At the PBEsol level, a sheet of Ga (remark: doubtful) shows a density of states within about 0.4 eV of the Fermi level of 0.375 states/eV per atom.

At the PBE level, Hf2TiNbN4 (No. 74) (Imma-ordered, unlike-pair fraction 62%) shows a density of states within about 0.4 eV of the Fermi level of 0.410 states/eV per atom and an energy relative to the P2/m order of 14.59 meV/atom.

According to MS2, Cr2WMoN4 (P3m1) (+1.6% biaxial strain in the (0001) plane) has a density of states within about 0.4 eV of the Fermi level of 0.625 states/eV per atom.

At the SCAN level, AlVC2 (No. 156) shows a density of states within about 0.4 eV of the Fermi level of 0.293 states/eV per atom, a spin polarisation near the Fermi level of 32.82 % and a largest spin moment on one atom of 0.622 μB.

According to PBE, orthorhombic TiNiSi (No. 62) (+1.5% isotropic strain within the (100) plane) has a density of states within about 0.4 eV of the Fermi level of 0.592 states/eV per atom, an energy relative to the unstrained cell of 5.778 meV/atom and a mean in-plane stress, positive in tension of 4.759 GPa.

At the optB88-vdW level, Al4HfZrC5 (R3m) (+3% biaxial strain in the (0001) plane, other dimensions held) shows a density of states within about 0.4 eV of the Fermi level of 0.156 states/eV per atom.

At the PBE+D3(BJ) level, WHfS4 (No. 11) (at a pressure of 6 GPa) shows a density of states within about 0.4 eV of the Fermi level of 0.246 states/eV per atom.

At the WC level, Sc3Co2Si3 (No. 63) shows a density of states within about 0.4 eV of the Fermi level of 0.676 states/eV per atom.

According to PBEsol, HfTa3Cr2C6 (No. 5) (AFM stacking of FM (001) layers) has a density of states within about 0.4 eV of the Fermi level of 0.439 states/eV per atom, a largest spin moment on one atom of 1.822 μB and an energy relative to the ferromagnetic start of 46.87 meV per Cr atom.

At the rev-vdW-DF2 level, PtNi7Si4 (No. 164) (at a pressure of 5 GPa) shows a density of states within about 0.4 eV of the Fermi level of 0.485 states/eV per atom.

At the PBEsol level, HfWC2 (R-3m) shows a density of states within about 0.4 eV of the Fermi level of 0.283 states/eV per atom.

According to optB88-vdW, HfTi4Se10 (No. 164) has a density of states within about 0.4 eV of the Fermi level of 0.285 states/eV per atom.